Formula & Symmetry & Functional & Elastic stiffness constant C$_{11}$ [GPa] & Elastic stiffness constant C$_{12}$ [GPa] & Elastic stiffness constant C$_{44}$ [GPa] \\
\hline
AuSbAs & P2$_1$3, #198 & r²SCAN & 145 & 62.9 & 27.4 \\